{"formula": "hexagonal BaIn6Pt4", "sg": "P-6m2, No. 187", "case": "Ga substituting for In (Ga(In)) (12-fold site), 1 of 18 replaced", "xc": "DFT-r2SCAN", "substitution energy [eV]": 0.11}
{"formula": "monoclinic Cd2Mg2Se3Te", "sg": "Cm, No. 8", "case": "neutral Cd antisite on the Mg site (Cd(Mg)) (site 1 of 2), 32-atom simulation cell, with respect to the elemental phases", "xc": "DFT-HSE06", "E_f [eV]": 1.17}